With r²SCAN+rVV10, we obtain for a surface W atom (bonded to 10 W, and to Cl of the adsorbate; level with the adsorbate-free surface's top heavy atom; one of 6 alike) beside the adsorbed product of the step TiCl2* → TiCl* + Cl* (earlier: TiCl4 dissociates at its bond to Cl, then the fragment gives Cl to the face) on bare W(110) (coverage 0.88 per nm²) (remark: the product may have lower forms) a W-W bond length (min) of 2.64 Å, a d$_{max}$(W–W) of 3.21 Å and a W(surface)-Cl(adsorbate) bond distance of 2.48 Å.